Calculated properties

K2PdC2 (space group P-3m1) was studied in DFT (PBE), where its volume per atom equals 24.8 Å^3/atom.